Simulation summary

WC-type molybdenum monophosphide was studied in PBEsol+DMFT, where its largest paramagnetic-state d-shell local moment at long times equals 0.078 Bohr magnetons, its max. instantaneous d moment equals 1.714 Bohr magnetons and its m*/m_band equals 1.089. Within PBEsol+DMFT, La2Ru2GeSi (space group P4mm) is found to have a largest paramagnetic-state d-shell local moment at long times of 0.038 Bohr magnetons, a max. instantaneous d moment of 1.464 Bohr magnetons and a m*/m_band of 1.046. Within PBEsol+DMFT, L21 TaCo2Al (under biaxial strain of -1.5% in the (001) plane) is found to have a largest paramagnetic-state d-shell local moment at long times of 0.470 Bohr magnetons, a max. instantaneous d moment of 1.450 Bohr magnetons and a m*/m_band of 1.851. Al1 Mn1 Pb1 (space group I4mm) was studied in PBEsol+DMFT, where its largest paramagnetic-state d-shell local moment at long times equals 2.991 Bohr magnetons and its max. instantaneous d moment equals 3.249 Bohr magnetons.